First-principles data

Rh-Sn compound Rh5Sn (C2/m), (010)-oriented surface, film thickness 3.9 Å by DFT (PBEsol) => surface formation energy 2.20 J/m2
nickel tin antimonide (Ni3Sn2Sb) (Cmcm), (100)-oriented surface, film thickness 5.9 Å by HISS (remark: doubtful: it includes the strain energy of another functional's geometry) => surface formation energy 1.32 J/m2
rhodium palladium arsenide (RhPdAs) (P4/nmm), (100)-oriented surface, film thickness 3.9 Å by HISS (remark: doubtful: it includes the strain energy of another functional's geometry) => surface formation energy 1.37 J/m2
calcium gold indium germanide (Ca3AuIn3Ge2) (P-62m), (10-10)-oriented surface, film thickness 12.7 Å by vdW-DF2 (remark: doubtful: it includes the strain energy of another functional's geometry) => surface formation energy 0.52 J/m2